Relaxed structures from a DFT study of interstitial Na at the perfect screw dislocation in ZnTe (F-43m)

They can include metastable forms and reference structures, such as a clean host or a free molecule. Learned potentials proposed many of the starting structures, and made any amorphous part.

The defect in the dipole's cell (NaTe288Zn288, charge -1), relaxed in r2SCAN:
577
Lattice="22.9788 -21.1906 2.1604 22.2197 21.1906 -2.162 0 0 17.2967" pbc="T T T"
Zn 32.45 11.056 -1.027
Te 14.897 10.082 -0.858
Te 29.929 10.237 -0.804
Zn 14.914 7.435 -0.748
Zn 17.396 10.967 -0.681
Te 17.391 13.611 -0.665
Zn 27.394 14.599 -0.663
Te 19.938 6.576 -0.558
Te 27.445 6.667 -0.597
Te 22.418 10.138 -0.594
Zn 24.909 11.047 -0.627
Te 24.901 13.698 -0.571
Zn 19.877 14.517 -0.555
Zn 22.428 7.488 -0.527
Zn 19.965 3.927 -0.372
Zn 27.477 4.014 -0.405
Te 19.855 17.162 -0.403
Zn 22.33 18.081 -0.37
Te 24.991 3.102 -0.316
Te 22.24 20.724 -0.084
Zn 36.29 0.285 -0.015
Zn 25.069 0.462 0.032
Te 15.209 -0.553 0.145
Zn 17.654 0.375 0.053
Zn 32.288 0.636 0.191
Zn 22.704 -3.109 0.331
Te 6.11 3.159 0.341
Te 27.712 -3.963 0.433
Zn 30.208 -3.06 0.499
Zn 38.73 3.864 0.499
Zn 15.231 -3.17 0.554
Zn 8.559 4.107 0.64
Te 36.247 2.955 0.734
Te 8.598 6.727 0.764
Te 32.827 -7.489 0.865
Zn 12.746 -6.664 0.962
Te 12.741 -4.033 0.966
Zn 33.727 7.51 0.987
Te 11.12 10.148 1.03
Zn 11.132 7.502 1.131
Te 33.719 10.163 1.093
Te 10.224 -7.482 1.248
Zn 35.346 -6.66 1.176
Te 35.352 -4.031 1.154
Te 31.199 6.746 1.32
Zn 13.637 10.984 1.268
Te 13.691 2.948 1.412
Zn 31.234 4.11 1.375
Zn 28.671 11.094 1.39
Zn 7.661 -3.081 1.547
Te 16.168 6.531 1.453
Te 18.657 10.09 1.496
Te 26.177 10.188 1.524
Te 28.67 13.744 1.47
Zn 16.123 14.496 1.484
Zn 37.825 -3.158 1.613
Zn 16.179 3.87 1.638
Te 23.696 6.626 1.643
Zn 18.663 7.439 1.578
Zn 26.187 7.537 1.566
Zn 21.149 10.999 1.564
Te 21.142 13.649 1.603
Zn 23.63 14.559 1.606
Te 5.15 -3.937 1.669
Te 28.773 3.122 1.731
Te 21.248 3.058 1.823
Zn 23.73 3.977 1.824
Te 23.602 17.208 1.766
Te 37.783 -0.535 2.009
Te 7.417 -0.411 1.974
Zn 40.231 0.385 2.088
Zn 2.472 0.474 2.08
Zn 28.823 0.46 2.144
Te 18.908 -0.51 2.239
Te 26.329 -0.423 2.217
Zn 13.821 0.318 2.204
Zn 21.365 0.421 2.18
Zn 24.085 -17.203 2.45
Zn 32.702 0.841 2.448
Te 21.616 -18.132 2.462
Te 23.972 -3.983 2.515
Zn 18.969 -3.151 2.53
Zn 9.678 0.699 2.45
Zn 4.84 4.046 2.517
Te 24.065 -14.559 2.632
Zn 26.458 -3.058 2.556
Te 40.073 3.013 2.589
Zn 19.028 -13.752 2.707
Zn 26.548 -13.64 2.694
Te 26.549 -10.998 2.749
Zn 21.52 -10.189 2.72
Te 21.515 -7.542 2.689
Zn 24.005 -6.628 2.674
Te 16.493 -4.061 2.707
Te 16.539 -14.656 2.837
Te 19.031 -11.099 2.797
Te 29.045 -7.452 2.804
Zn 16.506 -6.698 2.821
Te 31.551 -3.917 2.759
Te 9.868 3.258 2.832
Zn 29.045 -10.091 2.883
Zn 14.014 -10.2 3.025
Zn 31.555 -6.557 2.969
Zn 35.047 3.98 2.999
Te 14.007 -7.558 3.089
Te 35.019 6.629 3.097
Zn 11.501 -3.087 3.161
Zn 34.1 -3.186 3.281
Te 12.397 6.582 3.349
Zn 32.452 11.054 3.299
Te 36.607 -7.568 3.378
Te 11.643 -0.495 3.427
Zn 8.963 -6.575 3.459
Te 32.511 3.329 3.549
Zn 12.443 3.931 3.462
Zn 29.937 7.574 3.514
Te 14.896 10.082 3.464
Te 29.935 10.22 3.526
Te 8.971 -3.916 3.636
Zn 14.913 7.435 3.574
Zn 17.395 10.968 3.64
Te 27.452 6.664 3.721
Te 22.416 10.14 3.728
Zn 24.908 11.047 3.693
Te 17.389 13.613 3.654
Zn 27.393 14.601 3.66
Te 39.092 -4.056 3.777
Te 19.936 6.578 3.762
Zn 22.426 7.49 3.79
Te 24.9 13.698 3.751
Zn 19.876 14.52 3.767
Zn 3.865 -3.071 3.873
Zn 41.566 -3.145 3.932
Te 34.249 -0.691 3.852
Te 17.485 3.002 3.862
Zn 19.963 3.929 3.945
Zn 27.498 4.011 3.861
Te 19.854 17.166 3.919
Te 25.007 3.106 4.001
Zn 22.33 18.084 3.954
Te 41.503 -0.503 4.225
Te 3.728 -0.425 4.203
Zn 6.162 0.544 4.192
Te 22.238 20.727 4.238
Te 30.157 -0.354 4.329
Zn 36.577 0.289 4.297
Zn 43.957 0.426 4.267
Zn 25.087 0.464 4.338
Te 22.621 -0.463 4.369
Zn 17.653 0.376 4.374
Te 15.208 -0.553 4.468
Te 25.356 -18.082 4.587
Zn 20.328 -17.257 4.658
Te 20.233 -4.024 4.704
Zn 22.714 -3.105 4.653
Te 6.108 3.159 4.665
Te 20.311 -14.608 4.845
Zn 22.795 -13.692 4.805
Zn 20.259 -6.667 4.849
Te 27.754 -3.928 4.751
Zn 30.242 -2.96 4.808
Zn 38.784 3.882 4.826
Te 27.816 -14.508 4.858
Te 22.793 -11.046 4.877
Zn 25.283 -10.13 4.901
Te 25.28 -7.485 4.85
Zn 27.777 -6.57 4.933
Zn 15.231 -3.169 4.878
Zn 15.304 -13.728 5.038
Zn 17.78 -10.212 4.976
Te 17.771 -7.569 4.972
Te 36.31 2.945 5.033
Zn 8.557 4.106 4.964
Zn 30.302 -13.601 5.061
Te 30.311 -10.966 5.071
Te 8.597 6.726 5.088
Te 15.282 -11.082 5.155
Te 32.828 -7.485 5.188
Zn 32.829 -10.128 5.305
Zn 12.746 -6.665 5.287
Te 12.741 -4.033 5.291
Zn 33.743 7.502 5.31
Te 11.119 10.145 5.352
Te 33.719 10.154 5.421
Zn 35.364 -6.705 5.535
Te 35.365 -4.092 5.536
Zn 11.13 7.499 5.455
Te 10.224 -7.484 5.575
Zn 13.642 10.96 5.604
Na 32.611 0.978 5.663
Te 13.689 2.947 5.735
Te 31.208 6.733 5.669
Zn 28.669 11.092 5.709
Zn 31.19 4.109 5.764
Te 16.167 6.531 5.775
Te 18.656 10.09 5.817
Te 26.176 10.185 5.844
Te 28.668 13.742 5.792
Zn 16.134 14.478 5.816
Zn 7.66 -3.082 5.871
Zn 18.661 7.439 5.899
Zn 26.184 7.534 5.88
Zn 21.147 11 5.885
Te 21.141 13.649 5.924
Zn 23.629 14.56 5.928
Te 5.149 -3.937 5.993
Zn 37.83 -3.182 5.95
Zn 16.177 3.87 5.959
Te 23.693 6.628 5.962
Te 21.245 3.059 6.14
Te 28.738 3.143 6.06
Zn 23.725 3.981 6.129
Te 23.601 17.209 6.089
Te 7.415 -0.412 6.297
Te 37.865 -0.56 6.409
Zn 40.293 0.378 6.446
Zn 2.471 0.476 6.403
Zn 28.804 0.484 6.376
Te 26.342 -0.424 6.541
Zn 13.816 0.317 6.526
Zn 21.364 0.423 6.495
Te 18.908 -0.51 6.559
Te 21.618 -18.128 6.782
Zn 24.088 -17.199 6.772
Te 23.985 -3.978 6.84
Zn 9.674 0.698 6.774
Zn 4.84 4.047 6.84
Zn 18.969 -3.151 6.853
Zn 26.476 -3.066 6.87
Te 40.098 3.01 6.921
Te 24.068 -14.555 6.955
Zn 19.042 -13.744 7.035
Zn 26.55 -13.635 7.018
Zn 21.527 -10.184 7.045
Te 21.522 -7.536 7.013
Zn 24.013 -6.623 6.997
Te 16.492 -4.062 7.031
Te 19.037 -11.093 7.122
Te 26.553 -10.991 7.072
Te 29.053 -7.439 7.126
Zn 16.506 -6.7 7.146
Te 31.562 -3.896 7.09
Te 16.552 -14.646 7.163
Zn 29.049 -10.082 7.205
Te 9.867 3.257 7.156
Zn 31.566 -6.547 7.292
Zn 35.076 3.911 7.316
Zn 14.015 -10.203 7.351
Te 14.006 -7.56 7.415
Te 34.998 6.569 7.42
Zn 11.498 -3.088 7.484
Zn 32.449 11.051 7.624
Te 36.621 -7.598 7.726
Zn 34.095 -3.171 7.653
Te 12.397 6.579 7.674
Zn 8.961 -6.576 7.784
Te 34.29 -0.562 7.756
Te 11.64 -0.496 7.751
Zn 12.443 3.928 7.786
Zn 29.921 7.585 7.846
Te 14.902 10.07 7.797
Te 29.929 10.226 7.85
Te 32.492 3.208 7.948
Zn 14.915 7.425 7.904
Te 8.969 -3.917 7.96
Te 27.439 6.671 8.046
Te 22.414 10.14 8.05
Zn 17.4 10.958 7.968
Zn 24.906 11.047 8.014
Te 17.397 13.601 7.986
Zn 27.391 14.603 7.981
Te 39.105 -4.076 8.11
Te 19.933 6.578 8.084
Zn 22.422 7.491 8.111
Te 24.899 13.698 8.073
Zn 19.882 14.513 8.095
Zn 3.864 -3.069 8.196
Te 17.481 3.002 8.183
Zn 27.455 4.025 8.199
Te 19.86 17.157 8.249
Zn 41.574 -3.154 8.263
Te 24.979 3.107 8.319
Zn 19.959 3.93 8.264
Zn 22.333 18.08 8.28
Te 3.727 -0.423 8.526
Zn 6.162 0.545 8.516
Te 41.532 -0.514 8.581
Zn 43.977 0.425 8.604
Te 22.248 20.723 8.572
Te 22.615 -0.466 8.685
Te 30.015 -0.408 8.736
Zn 36.554 0.334 8.67
Zn 17.646 0.376 8.692
Zn 25.076 0.47 8.655
Te 15.203 -0.556 8.789
Zn 32.352 0.666 8.77
Te 25.356 -18.08 8.911
Zn 20.346 -17.252 8.986
Te 20.232 -4.028 9.027
Zn 22.712 -3.108 8.975
Te 6.107 3.159 8.989
Zn 22.802 -13.69 9.131
Te 27.757 -3.928 9.084
Te 20.318 -14.605 9.172
Te 27.816 -14.506 9.181
Te 22.796 -11.043 9.203
Zn 25.287 -10.129 9.226
Te 25.283 -7.483 9.176
Zn 20.256 -6.672 9.172
Zn 15.228 -3.171 9.201
Zn 30.279 -3.064 9.198
Zn 38.8 3.882 9.15
Zn 17.771 -10.224 9.301
Te 17.766 -7.578 9.296
Zn 27.78 -6.577 9.26
Zn 8.557 4.106 9.288
Zn 15.289 -13.757 9.364
Zn 30.302 -13.599 9.385
Te 30.312 -10.964 9.394
Te 36.321 2.958 9.381
Te 8.598 6.726 9.411
Te 15.271 -11.105 9.48
Te 32.827 -7.485 9.51
Zn 32.831 -10.13 9.627
Zn 12.744 -6.667 9.611
Te 12.738 -4.036 9.615
Zn 33.731 7.481 9.638
Te 11.12 10.143 9.675
Te 33.713 10.137 9.74
Zn 35.355 -6.691 9.848
Zn 11.132 7.498 9.778
Te 10.222 -7.487 9.899
Te 35.357 -4.069 9.861
Zn 13.64 10.968 9.925
Te 31.193 6.716 9.981
Zn 28.662 11.102 10.032
Te 13.691 2.946 10.061
Zn 31.125 4.095 10.123
Te 16.17 6.526 10.105
Te 18.659 10.085 10.147
Te 28.666 13.749 10.114
Zn 16.134 14.478 10.138
Zn 7.66 -3.081 10.195
Zn 18.664 7.435 10.227
Zn 26.171 7.541 10.21
Te 26.17 10.19 10.168
Zn 21.15 10.996 10.213
Te 5.148 -3.935 10.315
Zn 37.837 -3.179 10.265
Zn 16.18 3.866 10.287
Te 23.684 6.63 10.285
Te 21.145 13.645 10.253
Zn 23.632 14.556 10.255
Te 28.685 3.144 10.393
Te 23.604 17.206 10.415
Te 21.232 3.057 10.462
Zn 23.708 3.983 10.458
Te 7.416 -0.411 10.621
Zn 2.478 0.475 10.732
Te 37.827 -0.572 10.752
Zn 21.347 0.42 10.808
Zn 40.26 0.367 10.768
Zn 28.737 0.518 10.833
Te 18.895 -0.515 10.877
Te 26.297 -0.431 10.863
Zn 13.819 0.316 10.852
Te 21.624 -18.129 11.113
Zn 24.092 -17.199 11.1
Zn 9.677 0.699 11.097
Te 23.976 -3.983 11.164
Zn 18.963 -3.155 11.174
Zn 26.466 -3.073 11.203
Zn 4.841 4.046 11.166
Te 24.069 -14.556 11.282
Zn 26.551 -13.637 11.343
Te 21.518 -7.54 11.337
Zn 24.009 -6.629 11.322
Te 40.087 3 11.253
Zn 19.041 -13.745 11.359
Te 19.034 -11.095 11.446
Te 26.553 -10.993 11.398
Zn 21.525 -10.187 11.369
Te 16.487 -4.067 11.354
Te 31.574 -3.917 11.443
Te 16.55 -14.648 11.49
Zn 29.048 -10.087 11.531
Te 29.051 -7.444 11.454
Zn 16.501 -6.706 11.468
Te 9.869 3.258 11.48
Zn 31.568 -6.57 11.625
Zn 14.008 -10.213 11.674
Te 14.001 -7.569 11.737
Zn 35.035 3.91 11.657
Te 34.99 6.572 11.749
Zn 11.498 -3.088 11.809
Te 34.229 -0.497 11.822
Zn 32.448 11.049 11.945
Te 36.617 -7.586 12.039
Zn 34.1 -3.1 11.974
Te 12.397 6.58 11.998
Zn 8.96 -6.575 12.107
Te 11.642 -0.496 12.075
Zn 12.444 3.93 12.111
Te 14.9 10.076 12.119
Te 32.456 3.251 12.228
Zn 14.915 7.43 12.227
Zn 29.913 7.592 12.163
Te 29.925 10.231 12.165
Te 8.969 -3.916 12.283
Zn 17.399 10.961 12.294
Zn 24.907 11.046 12.344
Te 17.395 13.605 12.311
Zn 27.391 14.603 12.308
Te 39.102 -4.078 12.43
Te 19.936 6.574 12.414
Te 27.43 6.678 12.369
Zn 22.425 7.487 12.444
Te 22.416 10.137 12.378
Te 24.9 13.697 12.401
Zn 19.881 14.513 12.419
Zn 3.866 -3.07 12.521
Te 17.485 2.999 12.512
Zn 41.571 -3.156 12.586
Te 24.957 3.106 12.643
Zn 19.964 3.926 12.598
Zn 27.427 4.035 12.553
Te 19.859 17.157 12.572
Zn 22.332 18.079 12.604
Zn 32.24 0.706 12.742
Zn 6.166 0.545 12.842
Te 41.519 -0.517 12.899
Te 3.732 -0.424 12.854
Zn 43.965 0.422 12.926
Te 22.244 20.722 12.893
Te 22.577 -0.474 13.002
Te 29.969 -0.427 13.046
Zn 36.395 0.337 13.024
Zn 17.651 0.373 13.022
Zn 25.025 0.468 12.976
Te 15.206 -0.556 13.115
Te 25.358 -18.081 13.238
Zn 20.337 -17.26 13.315
Te 20.221 -4.033 13.349
Zn 22.7 -3.114 13.298
Te 6.109 3.159 13.314
Te 27.74 -3.938 13.412
Te 20.312 -14.612 13.497
Te 27.817 -14.508 13.506
Zn 22.796 -13.695 13.456
Te 22.791 -11.049 13.527
Te 25.276 -7.49 13.5
Zn 20.249 -6.677 13.496
Zn 15.228 -3.172 13.525
Zn 30.258 -3.085 13.533
Zn 38.759 3.866 13.477
Zn 17.766 -10.227 13.625
Zn 25.282 -10.136 13.551
Te 17.761 -7.582 13.619
Zn 27.773 -6.586 13.588
Zn 8.559 4.106 13.613
Zn 15.281 -13.76 13.692
Zn 30.303 -13.602 13.709
Te 30.312 -10.968 13.718
Te 36.273 2.963 13.726
Te 8.599 6.726 13.736
Te 15.267 -11.107 13.804
Te 32.828 -7.495 13.837
Zn 12.743 -6.669 13.934
Te 12.739 -4.037 13.938
Zn 32.832 -10.138 13.952
Zn 33.719 7.493 13.969
Te 11.12 10.145 14.001
Zn 11.132 7.499 14.103
Te 33.713 10.149 14.064
Te 10.222 -7.489 14.22
Zn 35.348 -6.67 14.156
Te 35.345 -4.047 14.164
Zn 13.638 10.98 14.244
Te 31.18 6.748 14.294
Te 13.692 2.948 14.385
Zn 31.149 4.128 14.429
Te 16.17 6.529 14.428
Zn 28.665 11.099 14.357
Te 28.668 13.747 14.439
Zn 7.661 -3.08 14.52
Zn 26.179 7.537 14.546
Te 18.659 10.087 14.472
Te 26.174 10.188 14.496
Zn 21.151 10.996 14.539
Zn 16.129 14.491 14.46
Te 5.149 -3.935 14.641
Zn 37.826 -3.169 14.577
Zn 16.181 3.868 14.612
Te 23.691 6.626 14.616
Zn 18.665 7.436 14.553
Te 21.144 13.646 14.578
Zn 23.631 14.557 14.58
Te 28.69 3.152 14.703
Te 23.603 17.206 14.74
Te 21.241 3.055 14.796
Zn 23.72 3.978 14.802
Te 7.419 -0.41 14.947
Te 37.793 -0.568 15.045
Zn 40.228 0.366 15.078
Zn 2.475 0.473 15.055
Zn 28.683 0.52 15.127
Te 18.901 -0.514 15.209
Te 26.247 -0.435 15.163
Zn 13.822 0.317 15.177
Zn 21.357 0.419 15.151
Te 21.618 -18.133 15.44
Zn 24.087 -17.203 15.425
Zn 9.68 0.699 15.422
Te 23.961 -3.99 15.486
Zn 18.964 -3.155 15.501
Zn 26.446 -3.072 15.529
Zn 4.841 4.045 15.49
Te 24.065 -14.56 15.605
Zn 23.999 -6.634 15.646
Te 40.068 2.998 15.575
Zn 19.029 -13.753 15.682
Zn 26.548 -13.641 15.667
Te 26.55 -10.999 15.722
Zn 21.518 -10.193 15.693
Te 21.51 -7.546 15.661
Te 16.488 -4.066 15.679
Te 16.539 -14.658 15.815
Te 19.028 -11.102 15.77
Te 29.047 -7.452 15.779
Zn 16.502 -6.704 15.794
Te 31.573 -3.93 15.756
Te 9.87 3.259 15.805
Zn 29.046 -10.093 15.855
Zn 31.562 -6.572 15.947
Zn 14.008 -10.209 15.999
Te 34.139 -0.459 16.045
Zn 34.926 3.919 16.008
Te 14.002 -7.565 16.061
Zn 11.5 -3.088 16.132
Te 34.984 6.584 16.075
Zn 34.094 -3.027 16.263
Te 12.397 6.582 16.323
Te 36.612 -7.573 16.352
Zn 8.962 -6.575 16.43
Te 11.644 -0.496 16.399
Zn 12.445 3.931 16.435
Te 32.415 3.18 16.476
Zn 29.922 7.598 16.493
Te 8.971 -3.916 16.607
Te 39.094 -4.064 16.75
Zn 3.866 -3.071 16.847
Te 17.486 3.002 16.837
Zn 41.566 -3.153 16.906
Te 41.508 -0.512 17.208
Te 3.731 -0.425 17.178
Zn 43.958 0.422 17.245
Zn 6.165 0.544 17.166
Te 22.606 -0.469 17.341
Te 29.906 -0.463 17.252
Te 25.357 -18.082 17.561
Zn 20.32 -17.265 17.637
Te 20.225 -4.03 17.676
Te 20.306 -14.616 17.819
Te 27.816 -14.508 17.831
Zn 22.79 -13.701 17.779
Te 25.264 -7.502 17.823
Zn 20.251 -6.674 17.822
Te 22.785 -11.055 17.85
Zn 17.766 -10.225 17.95
Zn 25.275 -10.144 17.874
Te 17.763 -7.579 17.944
Zn 27.758 -6.6 17.91
Zn 15.272 -13.757 18.016
Zn 30.303 -13.601 18.033
Te 30.312 -10.967 18.043
Te 15.268 -11.103 18.128
Zn 32.832 -10.132 18.278
